hexagonal SiC (space group P63mc), C interstitial at the Si-core 90° basal Shockley partial dislocation, 4H polytype, Burgers vector 1/3⟨1-100⟩, line along ⟨11-20⟩, glide plane (0001), core structure: glide set, with the double-period reconstruction, one defect per 12.3 Å of line
functional: HSE06 on r2SCAN geometries
remark: not checked against measurements
(+2/+1) transition level above the bulk valence band maximum for the defect in bulk material: 0.99 eV
(+1/0) transition level above the bulk valence band maximum for the defect in bulk material: 1.52 eV
(0/-1) transition level above the bulk valence band maximum for the defect in bulk material: 2.58 eV
(-1/-2) transition level above the bulk valence band maximum for the defect in bulk material: 2.69 eV

cubic Si (space group Fd-3m), V dopant on the Si lattice site at the Shockley partial with 90° between its line and Burgers vector, Burgers vector 1/6⟨112⟩, line along ⟨110⟩, glide plane (111), core structure: glide set, with the double-period reconstruction, one defect per 15.4 Å of line
functional: r²SCAN
remark: not checked against measurements
(0/-1) transition level above the bulk valence band maximum for the defect at the dislocation core: 0.21 eV
(0/-1) transition level above the bulk valence band maximum for the defect in bulk material: 0.10 eV